Calculated properties

Calculations on the Al_C defect in BC8 carbon (1/32 substitution) with vdW-DF-C09 (remark: doubtful: it includes the strain energy of another functional's geometry) yield a substitution energy of 5.19 eV.